Computed values

formula	space group	theory	result
PbCdMg	#99	r2SCAN, for the best-conducting or the mean polarisation	energy of the lowest plasmon for the best-conducting or the mean polarisation 10.72 eV
Mg2Pd4Si	P4/mmm	r²SCAN	resistivity at 300 K of a square wire 8 nm wide in r2SCAN 18.4 μΩ cm
ScLi3As2	#164	r²SCAN	net moment 0.0 μB per atom
Ga2BeO4	#11	HSE	computed band gap 4.7 eV
TaGaSr2O6	#87	r²SCAN	electronic permittivity 4.17; lowest optical vibration at Γ 18 cm⁻¹; highest vibration at Γ, with the longitudinal shift 854 cm⁻¹
Zn2(NH2)Br3	Pc	r2SCAN+rVV10, for one domain at 0 K	size of the longitudinal piezoelectric coefficient d along c 8.1 pC/N
Li3BO3	#176	PBEsol, harmonic	lowest optical phonon at Γ (negative if imaginary) by PBEsol 137 cm⁻¹; highest phonon at Γ without the LO shift by PBEsol 1286 cm⁻¹; lowest phonon among the waves that double the cell (negative if imaginary) by PBEsol 64 cm⁻¹; most imaginary phonon (negative, or 0 if there is none) by PBEsol 0 cm⁻¹; top of the phonon spectrum by PBEsol 1364 cm⁻¹; mean phonon frequency by PBEsol 509 cm⁻¹
ScCoSn	Pnma	r²SCAN	energy of formation -0.5 eV per atom
Cd2OF2	#115	rev-vdW-DF2	volume 15 Å³ per atom
Cu3La3Sb4	#220	a learned potential, quasi-harmonic to first order, on a structure that the potential relaxed and DFT didn't	mean linear thermal expansion at 300 K by a learned potential 12.3 10⁻⁶/K; mean linear thermal expansion from 300 to 1000 K by a learned potential 12.6 10⁻⁶/K; mean Grüneisen parameter at 300 K by a learned potential 1.72; thermal pressure coefficient at 300 K by a learned potential 2.94 MPa/K; thermal expansion along a at 300 K by a learned potential 12.3 10⁻⁶/K; thermal expansion along b at 300 K by a learned potential 12.3 10⁻⁶/K
Zn4LiP3	#160	r2SCAN+rVV10	lowest optical vibration at Γ 51 cm⁻¹; highest vibration at Γ, with the longitudinal shift 374 cm⁻¹; mean frequency of the polar vibrations 92 cm⁻¹
NiSrSi	#129	r²SCAN	resistivity at 300 K of a square wire 8 nm wide in r2SCAN 36.6 μΩ cm